DFT results

compound  case  functional  remark  result
distorted cubic TaN(100) without adsorbates  C atom (bonded to H, 2 C and Mg, and to Ta of the surface; C-C 1.57 to 1.63 Å, C-Mg 2.20 Å, C-surface Ta 2.38 Å; one of 2 alike) of intact adsorbed MgCp2, θ = 0.65 nm⁻²  r²SCAN+rVV10  the thin slab distorts; the surface is metastable, as it has a lower form; partly dissociated, with a bond stretched by over 18%  r(C-H) 1.11 angstrom; height relative to the topmost heavy atom of the surface before adsorption 1.6 angstrom
SiH3Cl adsorbed on the CO-precovered (8.6 nm⁻²), Ni/Si-terminated NiSi(111) surface  surface cell area 1.16 nm²  rev-vdW-DF2  the surface itself rearranges  net Bader charge of the adsorbate 0.03 e; ΔWF on adsorption -0.31 eV; top harmonic vibrational frequency of the adsorbed species 2232 cm-1